Computed values

[GGA-PBEsol] (11-20) CrMoCN surface in P3m1, no. 156, 5.6 Å thick film: surface energy σ = 2.67 J m⁻²